Mo (#229), Bi substitutional (BiMo)
functional: optB86b-vdW on r2SCAN geometries
remark: not checked against measurements
solution energy (against bulk Bi): 2.21 eV